Simulation summary

Compound & Symmetry & System & Theory & Remark & Result \\
\hline
Ir(acac)3* → Ir(CH$_3$C(O)CC(CH$_3$)O)(acac)2* + H* (acac = acetylacetonate) on Ir(211) with a preadsorbed H layer of 5.5 per nm² & - & 1.82 nm² cell, acac: acetylacetonate & r2SCAN+rVV10//rev-vdW-DF2 & the same calculation in rev-vdW-DF2 missed its lab check on clean surfaces' barriers & barrier height from the adsorbed reactant to the transition state 1.02 eV; transition-state destabilization relative to the clean surface, both energies referenced to the gas (positive = less stable) 1.85 eV \\
α-cristobalite SiO2(101) with 4.9 single silanols per nm² & - & reaction O-ZnMe* + NH3 → O-Zn(NH2)* + CH4 (co-reactant's ligand exchange; following O-H* + ZnMe2 → O-ZnMe* + CH4; the grafted Zn is bonded to one O of the surface), 1.63 nm² cell & HSE06-D3(BJ)//r2SCAN+rVV10 with a ωB97M-V cluster correction & r2SCAN+rVV10 missed its lab check on barriers & forward barrier from the adsorbed state 1.17 eV; relative energy of the TS (separated reactants = 0) 0.24 eV; reverse barrier from an intermediate 1.49 eV; largest energy rise from any state to any later state along the reaction coordinate, including product desorption 1.17 eV \\
MgZnO2 (Pmc21) with Zr on 6.25% of the Mg sites (1.3×10²¹ cm⁻³) & - & ordered alloy, periodic array of neutral dopants, at the undoped r2SCAN lattice, no spin-orbit coupling & TASK on r2SCAN geometries & not checked against measurements & ratio of free-electron concentration to dopant concentration 2 \\
amorphous HfO$_2$ bearing 6.7 OH groups per square nanometer & - & surface Hf atom (bonded to 6 O, and to O of the adsorbate; 3.0 Å below the adsorbate-free surface's top heavy atom) beside the adsorbed product of the step O-H* + Ti(OiPr)4 → O-Ti(OiPr)3* + iPrOH, coverage 0.84 per nm² & r2SCAN ΔSCF on r2SCAN+rVV10 geometries & its lab check passed, but had no case like this; one small patch, and a learned potential made the glass; its calibration, in a metal, may not carry over; the product may have lower forms; less sure for a transition metal in a compound & Hf 4f7/2 BE (vs. E$_{vac}$ of the adsorbate-free surface, one-point calibration to experiment) 20.99 eV \\
aqueous cleavage of the Si-H bond of Si(OH)-H on an edge of a ten-atom cage cut from silicon and capped with H, as on a (100) face (a cluster model of silicon) by F⁻ with NH4⁺ & - & 3 further explicit waters, etchant at 1 mol/L, its parts already together, associative path & ωB97M-V/SMD//B3LYP-D4 & this method missed its lab check & gas-phase electronic contribution to the activation free energy at 25 °C -23.4 kJ/mol; implicit-solvent correction to the activation free energy at 25 °C 46.8 kJ/mol; ΔZPVE term in ΔG‡ (25 °C) -4.1 kJ/mol; thermal enthalpy component of the free energy barrier at 25 °C 0.7 kJ/mol; −TΔS‡ at 25 °C 53.5 kJ/mol \\
*CH$_3$CHCHN(CH$_3$)CH$_3$ decomposition to *N(CH$_3$)$_2$ + *CH$_3$CHCH over the Ni/Si-terminated (010) facet of NiSi (lattice constants b < a < c) & - & - & r2SCAN+rVV10//rev-vdW-DF2 & not checked against measurements & energy of reaction with all species adsorbed separately -0.62 eV \\
polar orthorhombic (Pca21) HfO2 with Y on 6.25% of the cation sites and P on 6.25% of the cation sites & - & stress-free, one quasi-random Hf28Y2P2O64 cell & r2SCAN+rVV10 & not checked against measurements & ε$_∞$ (mean) 4.52 \\
bixbyite yttrium oxide & - & Zr dopant on an Y site next to a Ca dopant on an Y site, charge +1, spin 1/2, on the Y site with 6 O at a mean 2.28 Å and the Y site with 6 O at a mean 2.28 Å, about C1 symmetry, nucleus: O with 3 Y at 2.30 to 2.54 Å and 1 Ca at 2.50 Å, with the most spin & DD-PBE0 on HSE06 geometries & - & ¹⁷O Fermi contact term -37.0 MHz; ¹⁷O dipolar hyperfine coupling T (A∥ = a$_{iso}$ + 2T) -119 MHz; ¹⁷O quadrupole coupling constant -15.3 MHz; integrated spin magnetization in the atom's Voronoi volume 0.817 electrons \\
amorphous In-Ga oxide (In:Ga = 1:1) & - & O atom (neighbours Ga at 2.00 Å (which has 5 O), In at 2.09 Å (5 O), In at 2.13 Å (6 O)), defect-free, quenched sample 7, 1 eV broadening, energy scale calibrated to ZnO's measured peak & r2SCAN with a full core hole & such values missed their lab check; a learned potential made the glass & leading-edge position of the O K-edge XAS at σ$_{abs}$ = 0.25 Mb 531.63 eV; O K-edge XAS centroid (528–548 eV) 538.43 eV; location of the 1st of 2 maxima in the O K-edge absorption cross-section 534.9 eV; O K-edge absorption peak energy (2nd of 2 peaks) 538.1 eV \\
β-silicon nitride & - & C dopant on a Si site, net spin 0 μB at charge -2 and 1 μB at charge -3 & HSE06 & one charge is never the lowest (negative U); one vibration describes it poorly; from an extrapolated curve; such barriers missed their lab check, and real ones can be far lower & non-radiative electron-capture barrier by Marcus theory, starting from charge state -2 0.40 eV \\
the reaction HCN* → CN* + H* on Si-terminated Mo3Si(110) precovered with 17.7 Si per nm² & - & 1.35 nm² cell & r2SCAN+rVV10//rev-vdW-DF2 & the same calculation in rev-vdW-DF2 missed its lab check on clean surfaces' barriers; the surface itself rearranges; the layer rearranges into a lower form than its reference; the search may have missed a lower arrangement of the layer; the saddle is mainly another motion than the bond's breaking & reverse activation barrier from the separately adsorbed products 0.79 eV \\
a 4-atom Bi cluster on 4H-SiC(0001), with one H on each top Si atom & - & lowest form found, unreacted with the surface & r2SCAN+rVV10 & this method missed its lab check; rests on an intact structure that is metastable against reacting with the surface & binding energy per atom relative to isolated adatoms (positive = bound) 1.91 eV; energy required to detach a single atom from the cluster onto the bare surface as an isolated adatom 3.32 eV \\
alpha-alumina & - & Hf dopant on an Al site next to a C dopant on an Al site, charge +1, spin 1/2, about C3 symmetry, nucleus: Al with 6 O at 1.82 to 2.14 Å, 3.19 Å from the atom with the most spin, mean of 3 alike & r2SCAN on HSE06 geometries & this charge is never the stable one & ²⁷Al C$_Q$ 5.02 MHz; integrated spin magnetization in the atom's Voronoi volume 0.006 electrons \\
cobalt & P6$_3$/mmc, #194 & in shear on (10-10) along [-12-10], other stresses relaxed & PBEsol & - & separation of the neighboring cobalt atoms pulled apart most when sheared to 0% strain 2.457 Å; separation of the neighboring cobalt atoms pulled apart most when sheared to 1.4% strain 2.473 Å; separation of the neighboring cobalt atoms pulled apart most when sheared to 3.5% strain 2.499 Å; separation of the neighboring cobalt atoms pulled apart most when sheared to 7% strain 2.548 Å; separation of the neighboring cobalt atoms pulled apart most when sheared to 10.5% strain 2.604 Å; separation of the neighboring cobalt atoms pulled apart most when sheared to 12.2% strain 2.635 Å \\
bulk fcc Cu without defects & - & pulled normal to (221) at 0 K with the lateral lattice held and no shear, in its smallest cell, which allows no slip, tension positive & r²SCAN & - & stress along the loading direction at 18% strain 22.3 GPa; stress along the loading direction at 21% strain 22.9 GPa; stress along the loading direction at 24% strain 23.1 GPa; stress along the loading direction at 24.75% strain 23.1 GPa; stress along the loading direction at 25.5% strain 23.0 GPa; stress along the loading direction at 27% strain 22.9 GPa \\
non-crystalline TiSi$_2$O$_6$ & - & reaction Si-O + H2O → Si-OH + H-O of one molecule with one Si-O bond, at one 1.64 Å bond picked for a low product, with the attacked Si bonded to 4 O, and the leaving O to 1 Si and 1 Ti at an angle of 140° to the bond, before the molecule comes & r2SCAN+rVV10 & a learned potential made the glass & q$_{Bader}$(attacked Si) 3.25 e; Bader effective charge of the departing O atom -1.39 e \\
low-density amorphous InGaZnO$_4$ (4.75 g/cm³) & - & O atom (bonded to 2 In and 1 Zn; to 2 In and 2 Zn without the defect; 2.72 Å from the defect) at an O vacancy holding one H (charge -1; as H on metal; the missing O was bonded to 3 In; nearest metals In at 1.7 Å, In at 1.7 Å, In at 2.2 Å, Zn at 3.1 Å and Zn at 3.3 Å) & LAK on r2SCAN geometries & such values missed their lab check; a learned potential made the glass; it may ionize in a larger cell; metals trap two of the electrons, and in HSE06 such forms are almost never as stable as charge +1 & ¹⁷O NMR quadrupolar coupling parameter C_Q 3.21 MHz \\
AlN(0001), with NH2 on three in four of the top Al atoms and NH3 on the rest & - & one impact of a neutral 50 eV Ar atom, incident along the normal, on a line that passes 0.88 Å from H 0.5 Å above the top and 0.77 Å from H 0.3 Å above the top, slab at 0 K, depths below the host's highest atom, negative above it & r2SCAN molecular dynamics & one trajectory, not a mean & depth z of the projectile 0.8 fs into the simulation -3.35 Å; depth z of the projectile 5 fs into the simulation -2.70 Å; depth z of the projectile 9.2 fs into the simulation -2.05 Å; depth z of the projectile 13.5 fs into the simulation -1.44 Å; depth z of the projectile 14.4 fs into the simulation -1.33 Å; depth z of the projectile 19.3 fs into the simulation -0.82 Å \\
Si(111), with one H on each top Si atom, after 7.8 exchanges per nm² of H for F & - & one impact of a neutral 50 eV Ar atom, incident along the normal, aimed at a point 0.1 Å from the highest Si atom, on a line that passes 0.10 Å from F 1.6 Å above the top and 0.10 Å from Si at the top, slab at 0 K, at the moment of the greatest force on the projectile & r2SCAN molecular dynamics & the slab is thin for this impact; one trajectory, not a mean & depth of the incident particle beneath the highest host atom (negative when above) -2.51 Å \\
nitrogen substituting for oxygen near the interface of amorphous Al$_2$O$_3$ on amorphous InGaZn$_4$O$_7$ & - & 6.4 Å into the amorphous InGaZn4O7 from interface 1, at a site bonded to 1 Ga + 1 In + 2 Zn & r²SCAN & one site in one model; the glass itself may hold the carrier; a nearby site is lower; a lower state of another sort isn't counted; includes a wider rearrangement of the stack; not converged with the cell's size; the same calculation in HSE06 missed its lab check & (+5/+2) charge transition level above the VBM of amorphous InGaZn$_4$O$_7$ 0.32 eV \\
La-doped antipolar orthorhombic Pbca HfO$_2$ with 6.25% La on the cation sites and 1.56% charge-compensating O vacancies on the O sites & - & clamped to the polar phase's (111) plane at 0% biaxial strain, in its own lowest orientation, one quasi-random Hf30La2O63 cell & r²SCAN & not checked against measurements & smallest pseudocubic lattice constant 5.038 Å; intermediate pseudo-cubic cell parameter 5.103 Å; length of the longest pseudocubic cell edge 5.266 Å \\
clean germanium (001) surface with a 2×1 reconstruction & - & reaction Si(SiH3)4(g) → Si(SiH3)3* + SiH3* (dissociative adsorption; the two halves go to facing atoms of two dimer rows) at whichever two nearby dimer atoms give the lowest path (bare Ge and bare Ge), 2.56 nm² cell & r2SCAN+rVV10 & this method missed its lab check on barriers & E$_a$ (relative to the adsorbed state) 0.77 eV; saddle-point energy relative to the separated reactants -0.19 eV; reverse barrier 1.85 eV; overall energy barrier (largest rise from any state to a later one) 0.77 eV \\
fluorine diffusion from below toward the Rh(100) surface & - & 1.7 F atoms/nm², from its most stable site 2.15 to 4.3 Å deep to that on the surface & rev-vdW-DF2 & not checked against measurements; the saddle leads to a state with a displaced host atom & energy barrier for the entire pathway, neglecting zero-point vibrational energy 0.04 eV; zero-point energy (ZPE) contribution to the activation barrier -0.03 eV; frequency factor at 300 °C 8.6e+12 s⁻¹ \\
amorphous In-Ga-Zn-O (In:Ga:Zn = 1:1:2) & - & O atom (neighbours Ga at 1.97 Å (which has 4 O), Ga at 1.98 Å (4 O), Zn at 1.99 Å (4 O), In at 2.31 Å (5 O); 1.99 Å from the defect) at an O vacancy (charge +2; the missing O was bonded to 1 Ga and 3 Zn; nearest metals Zn at 1.7 Å, Zn at 2.4 Å, Ga at 2.4 Å, Zn at 3.0 Å and Ga at 3.3 Å) & HSE06 on r2SCAN geometries & such values missed their lab check; a learned potential made the glass; includes a lasting rearrangement of the glass & ¹⁷O NMR quadrupolar coupling parameter C_Q -1.91 MHz; asymmetry η$_Q$ of the quadrupole coupling tensor 0.04 \\